Calculations on Nb4W2Mo3 (P-3m1) with r²SCAN (remark: doubtful) yield a N(E) within ~0.2 eV of EF of 0.547 states/eV per atom.

With GGA-PBEsol, we obtain for LiNi5 (Cmmm) a N(E) within ~0.2 eV of EF of 1.238 states/eV per atom, a spin polarisation in the vicinity of the Fermi level of -68.11 %, a largest local spin magnetic moment μ_spin of 0.526 μ_B and a relative total energy (P-62m phase taken as zero) of -0.68 meV atom⁻¹.

Calculations on MnFeZn2 (I4/mmm) (at a pressure of 3 GPa) with HSE yield a N(E) within ~0.2 eV of EF of 0.285 states/eV per atom, a spin polarisation in the vicinity of the Fermi level of -17.75 % and a largest local spin magnetic moment μ_spin of 4.087 μ_B.

Calculations on Hf2AuAs4 (P-4m2) (lattice fixed to that of Hf2CuAs4) with HSE yield a N(E) within ~0.2 eV of EF of 0.148 states/eV per atom.

With rev-vdW-DF2, we obtain for BaPd3Ge (Imma) a N(E) within ~0.2 eV of EF of 0.441 states/eV per atom.

Calculations on HfPdAg (I4mm) (+0.5% [110] uniaxial strain) with r²SCAN yield a N(E) within ~0.2 eV of EF of 0.341 states/eV per atom, a Fermi-surface average of vF of 5.686 10⁵ m/s, an energy difference ΔE with respect to the unstrained lattice of 0.282 meV atom⁻¹ and a uniaxial tensile stress (negative in compression) of 1.157 GPa.

Calculations on Ag2Tl (Cmcm) with OFR2 yield a N(E) within ~0.2 eV of EF of 0.275 states/eV per atom.

With GGA-PBEsol, we obtain for Lu2Pt3Pd3 (Pmmm) a N(E) within ~0.2 eV of EF of 0.775 states/eV per atom.

Calculations on La2Ir4GaGe3 (P-4m2) (lattice fixed to that of La2Ir4GaSi3) with r2SCAN+SOC yield a N(E) within ~0.2 eV of EF of 0.522 states/eV per atom.

Calculations on Mg6Ni2Ag (P-3m1) (lattice fixed to that of Mg6Ir2Ag) with r²SCAN yield a N(E) within ~0.2 eV of EF of 0.444 states/eV per atom.

Calculations on BaAu2AlSn (P4/nmm) (at a pressure of 2 GPa) with GGA-PBEsol yield a N(E) within ~0.2 eV of EF of 0.557 states/eV per atom.

Calculations on TiVCr2N4 (Pmm2) (at a pressure of 1.5 GPa) with r²SCAN (remark: doubtful) yield a N(E) within ~0.2 eV of EF of 0.273 states/eV per atom, a spin polarisation in the vicinity of the Fermi level of -77.71 % and a largest local spin magnetic moment μ_spin of 2.546 μ_B.

Calculations on TaVMo (Imma) (shear strain of +1.2% between the [010] and [001] directions) with TM yield a N(E) within ~0.2 eV of EF of 0.469 states/eV per atom.

With BEEF-vdW, we obtain for Pt3AgCu4 (Pmm2) a N(E) within ~0.2 eV of EF of 0.470 states/eV per atom.

With r²SCAN, we obtain for Zr2Ir2SnAl (P-6m2) a N(E) within ~0.2 eV of EF of 0.613 states/eV per atom.

With BEEF-vdW, we obtain for VNb3C2N2 (P3m1) a N(E) within ~0.2 eV of EF of 0.617 states/eV per atom.

Calculations on In2GeS4 (I-4m2) (at a pressure of 4 GPa) with GGA-PBEsol yield a N(E) within ~0.2 eV of EF of 0.176 states/eV per atom.

Calculations on PtCu5Al4 (P3m1) with rev-vdW-DF2 (remark: doubtful) yield a N(E) within ~0.2 eV of EF of 0.379 states/eV per atom.

Calculations on AgAu2PdIn2 (P3m1) with r²SCAN yield a N(E) within ~0.2 eV of EF of 0.254 states/eV per atom.

With PBEsol+SOC, we obtain for Cd6Cu (R-3) a N(E) within ~0.2 eV of EF of 0.304 states/eV per atom.

Calculations on Al3BN3Sb (Amm2) with DFT-LDA yield a N(E) within ~0.2 eV of EF of 0.151 states/eV per atom.

With LAK, we obtain for MgHfCu4 (F-43m) a N(E) within ~0.2 eV of EF of 0.301 states/eV per atom.

Calculations on Au5Al (P4/mmm) (+1.6% isotropic strain within the (001) plane) with optB88-vdW yield a N(E) within ~0.2 eV of EF of 0.330 states/eV per atom and an average in-plane stress (tensile positive) of 1.493 GPa.

Calculations on ordered Mg1.5Zn0.5Pd (Cmmm) (lattice fixed to that of Mg3Au2Zn) with GGA-PBEsol yield a N(E) within ~0.2 eV of EF of 0.323 states/eV per atom.